First-principles data

formula; space group; case; method; remark; result
rock salt EuS; Fm-3m; -0.8% uniaxial strain parallel to [111]; TPSS; doubtful; "density of states within about 0.2 eV of the Fermi level 0.829 states/eV per atom; spin polarisation near the Fermi level 83.45 %"
ordered TiSi0.5Ge0.5; Pmmm; sheared by +2.25% between the [001] and [010] axes; DFT (PBEsol); -; "density of states within about 0.2 eV of the Fermi level 0.567 states/eV per atom; energy relative to the unstrained cell -0.721 meV/atom; shear stress -0.575 GPa"